DFT results

Task: estimate the r2SCAN with HSE06 band edges result for NbSi2 on an InGaP2(001) substrate (remark: this method failed a lab check: a barrier's change between two contacts on one III–V crystal; this method failed a lab check: a barrier's change between two nitrides or other such compounds on Si or Ge).
Answer: electron barrier 0.775 eV and hole barrier 0.959 eV

Task: estimate the r2SCAN with HSE06 band edges result for CaGe2 on a Ge(111) substrate.
Answer: electron barrier 0.183 eV and hole barrier 0.469 eV

Task: estimate the r2SCAN+rVV10 with HSE06 band edges result for Pm-3n V3Sn(100) on Pnma GeS(001) (remark: this method failed a lab check: a barrier's change between two metals on one substrate).
Answer: electron barrier 1.27 eV and hole barrier 0.416 eV

Q: What does r2SCAN+rVV10 with HSE06 band edges give for Nb(110) bonded to LiYF4(101)?
A: The electron barrier is 3.19 eV.

Q: What does r2SCAN+rVV10 with HSE06 band edges give for Im-3m V(100) on top of I4/mmm Sr2TiO4(001), lattice match 2 (remark: this method failed a lab check: a barrier's change between two metals on one substrate)?
A: The electron barrier is -0.0776 eV and the hole barrier is 3.61 eV.

Q: What does r2SCAN+rVV10 with HSE06 band edges give for Fm-3m TiC(100) on top of Fd-3m Ge(100) (remark: this method failed a lab check: a barrier's change between two metals on one substrate)?
A: The electron barrier is 0.492 eV and the hole barrier is 0.179 eV.

Task: estimate the r2SCAN+rVV10 with HSE06 band edges result for Fm-3m Ca(111) on top of Cmcm InVO4(010), lattice match 2 (remark: this method failed a lab check: a barrier's change between two metals on one substrate).
Answer: electron barrier 1.27 eV and hole barrier 3.37 eV

Task: estimate the r2SCAN+rVV10 with HSE06 band edges result for Fm-3m Au(110) on top of Pbca PdS2(001) (remark: this method failed a lab check: a barrier's change between two metals on one substrate).
Answer: electron barrier 0.310 eV and hole barrier 0.596 eV

Task: estimate the r2SCAN+rVV10 with HSE06 band edges result for Fm-3m Pd(100) on top of P63mc InN(10-10), lattice match 3 (remark: this method failed a lab check: a barrier's change between two metals on one substrate).
Answer: electron barrier -0.434 eV and hole barrier 1.12 eV

Task: estimate the r2SCAN+rVV10 with HSE06 band edges result for Pnma TiSi(001) on top of I41/a BaMoO4(112), lattice match 2 (remark: this method failed a lab check: a barrier's change between two metals on one substrate).
Answer: electron barrier 0.827 eV and hole barrier 4.70 eV

Q: What does r2SCAN+rVV10 with HSE06 band edges give for Fm-3m Al(111) on top of I-43d Th3P4(110), lattice match 3 (remark: this method failed a lab check: a barrier's change between two metals on one substrate)?
A: The electron barrier is -0.261 eV and the hole barrier is 0.807 eV.

Task: estimate the r2SCAN+rVV10 with HSE06 band edges result for monolayer phosphorene on HfSiS (remark: this method failed a lab check: a barrier's change between two contacts, against spectra).
Answer: electron barrier 0.788 eV and hole barrier 0.730 eV